First-principles data

IrSbTe (space group P2_13) | r²SCAN (remark: signs depend on the cell's orientation) | second-harmonic generation coefficient d14 -33.3 pm/V
Mg4P6N12Se (space group I-43m) | r²SCAN (remark: signs depend on the cell's orientation) | second-harmonic generation coefficient d14 2.66 pm/V
AgGaO2 (silver gallate) (space group Pna2_1) | r²SCAN (remark: signs depend on the cell's orientation) | second-harmonic generation coefficient d33 -116 pm/V | second-harmonic generation coefficient d32 9.45 pm/V | second-harmonic generation coefficient d31 6.95 pm/V
Ba2BiAlS5 (space group Cmc21) | r²SCAN (remark: signs depend on the cell's orientation) | second-harmonic generation coefficient d32 5.35 pm/V | second-harmonic generation coefficient d33 4.25 pm/V | second-harmonic generation coefficient d31 0.77 pm/V
benitoite-type BaTiSi3O9 | r²SCAN (remark: signs depend on the cell's orientation) | second-harmonic generation coefficient d22 1.00 pm/V
GaPSeS3 (space group P1) | r²SCAN (remark: signs depend on the cell's orientation) | second-harmonic generation coefficient d22 -3.07 pm/V | second-harmonic generation coefficient d16 -1.91 pm/V | second-harmonic generation coefficient d12 1.06 pm/V | second-harmonic generation coefficient d33 0.31 pm/V
PbB4O7 (lead tetraborate) (space group Pmn2_1) | r²SCAN (remark: signs depend on the cell's orientation) | second-harmonic generation coefficient d33 2.14 pm/V | second-harmonic generation coefficient d32 -1.54 pm/V | second-harmonic generation coefficient d31 -1.51 pm/V
TeO2 (tellurium(IV) oxide) (space group C2) | r²SCAN (remark: signs depend on the cell's orientation) | second-harmonic generation coefficient d23 5.44 pm/V | second-harmonic generation coefficient d22 5.33 pm/V | second-harmonic generation coefficient d16 4.01 pm/V | second-harmonic generation coefficient d14 -0.20 pm/V
α-quartz silicon(IV) oxide (space group P3_221) | r²SCAN (remark: signs depend on the cell's orientation) | second-harmonic generation coefficient d11 0.34 pm/V
tetragonal sodium tetrathiophosphate | r²SCAN (remark: signs depend on the cell's orientation) | second-harmonic generation coefficient d14 -9.16 pm/V
Sr2VO3(PO4) (space group Cm) | r²SCAN (remark: signs depend on the cell's orientation) | second-harmonic generation coefficient d11 9.38 pm/V | second-harmonic generation coefficient d31 -2.11 pm/V | second-harmonic generation coefficient d33 -0.46 pm/V | second-harmonic generation coefficient d32 0.42 pm/V | second-harmonic generation coefficient d13 0.23 pm/V | second-harmonic generation coefficient d12 -0.04 pm/V
C16H14K2N6O5 (space group C2) | r²SCAN (remark: signs depend on the cell's orientation) | second-harmonic generation coefficient d16 -0.53 pm/V | second-harmonic generation coefficient d22 -0.46 pm/V | second-harmonic generation coefficient d23 -0.14 pm/V | second-harmonic generation coefficient d14 0.00 pm/V
HgZn2Se3 (space group Cc) | r²SCAN (remark: signs depend on the cell's orientation) | second-harmonic generation coefficient d33 67.1 pm/V | second-harmonic generation coefficient d11 -51.1 pm/V | second-harmonic generation coefficient d12 47.7 pm/V | second-harmonic generation coefficient d31 -34.1 pm/V | second-harmonic generation coefficient d32 -33.9 pm/V | second-harmonic generation coefficient d13 0.62 pm/V
MgCdSeS (space group P3m1) | r²SCAN (remark: signs depend on the cell's orientation) | second-harmonic generation coefficient d33 -9.53 pm/V | second-harmonic generation coefficient d22 -5.83 pm/V | second-harmonic generation coefficient d31 1.23 pm/V
CaY2SnO6 (space group R3) | r²SCAN (remark: signs depend on the cell's orientation) | second-harmonic generation coefficient d11 0.79 pm/V | second-harmonic generation coefficient d22 -0.60 pm/V | second-harmonic generation coefficient d33 -0.46 pm/V | second-harmonic generation coefficient d31 0.34 pm/V
CaAl4O7 (monocalcium dialuminate) (space group Pmn2_1) | r²SCAN (remark: signs depend on the cell's orientation) | second-harmonic generation coefficient d33 -1.17 pm/V | second-harmonic generation coefficient d32 0.19 pm/V | second-harmonic generation coefficient d31 0.07 pm/V